Simulation summary

[GGA-PBE] Lu3NbO7 (Cmcm): hole mass (harmonic mean over directions) = 2.144 m_e
[GW (G0W0@PBE)] strontium calcium oxide (Sr2CaO3) (No. 164), -2.4% isotropic strain within the (0001) plane: calculated smallest direct gap = 5.367 eV
[PBE+U] rubidium copper vanadium fluoride (Rb4CuVF8) (No. 123): lattice constant a = 4.225 Å, lattice constant c = 14.00 Å
[GGA-PBEsol] indium gallium aluminum nitride (InGa4AlN6) (No. 146): mean electron effective mass = 0.17 m_e
[GGA-PBE] lutetium nickel silicide (LuNiSi3) (No. 65): net magnetic moment = 0.00 μB/atom
[GGA-PBEsol] intermetallic NbMo (No. 221): bulk modulus = 232 GPa
[GGA-PBE] TiSeTe, freestanding sheet, fixed MoSeTe cell: work function = 5.01 eV
[GGA-PBE] Pb2GeSi5 (No. 8), -2% axial strain in the [010] direction: density of states within about 0.2 eV of the Fermi level = 0.091 states/eV per atom
[GGA-PBE] RuNiCu2Al4 (Pmmm): density of states within about 0.2 eV of the Fermi level = 0.352 states/eV per atom
[GGA-PBE] YInGa2N4 (Pmmm) (remark: doubtful): density of states within about 0.2 eV of the Fermi level = 0.120 states/eV per atom
[r²SCAN] platinum dibismuthide (No. 157), -3% isotropic strain within the (0001) plane: strain normal to the (0001) plane = 4.193 %
[GGA-PBEsol] MgBNi3 (No. 221): density of states within about 0.2 eV of the Fermi level = 0.761 states/eV per atom
[r2SCAN+D3(BJ)] PbFCl-type calcium hydride bromide (remark: without LO-TO splitting): highest zone-center phonon frequency = 1049 cm-1
[PET-MAD-S 1.6 (machine-learned potential)] IrNi3GeSi3 (Pm), +1.5% biaxial strain in the (001) plane: energy relative to the unstrained cell = 4.561 meV/atom, mean in-plane stress, positive in tension = 3.704 GPa
[GGA-PBE] CsP2BiSe6 (No. 4) (remark: doubtful): mean electron effective mass = 1.84 m_e
[GGA-PBEsol] TaTiMo2 (Cmm2): density = 10.90 g/cm³, mean distance to the nearest neighbour = 2.681 Å, lattice constant a = 3.170 Å, lattice constant b = 4.564 Å, lattice constant c = 8.862 Å, mean distance from the Ti site to its 14 nearest neighbours = 2.947 Å
[GGA-PBEsol] zinc hafnium tin oxide (Zn2HfSnO6) (No. 14), -3% isotropic strain within the (010) plane (remark: doubtful): hole mass (harmonic mean over directions) = 2.098 m_e
[r2SCAN+rVV10] lead cadmium selenide (PbCdSe2) (No. 8): volume = 27.3 Å³/atom
[LDA] niobium disulfide, freestanding sheet, ΔL/L0 = +3% along the in-plane direction orthogonal to a shortest lattice vector, other dimensions clamped: density of states within about 0.2 eV of the Fermi level = 0.912 states/eV per atom
[GGA-PBEsol] intermetallic CoFe (No. 221): density of states within about 0.2 eV of the Fermi level = 0.753 states/eV per atom, spin polarisation near the Fermi level = -64.45 %, largest spin moment on one atom = 2.675 μB; vs lab value: ordered moment = 2.9 μB (for Fe, ordered alloy, neutron diffraction and magnetometer)
[rVV10] TiMoSe2Te2, sheet (remark: doubtful: it includes the strain energy of another functional's geometry): formation energy = -0.38 eV/atom
[GGA-PBE] strontium bismuth niobium oxide (Sr2BiNbO6) (No. 123), at 5 GPa: change in volume = -3.941 %
[optB86b-vdW] HfGe2SiO8 (No. 35): calculated band gap = 2.63 eV
[PET-OMat-S (machine-learned potential)] NbSiC2 (No. 186): lowest optical phonon at the zone centre (negative if imaginary) = 65.17 cm⁻¹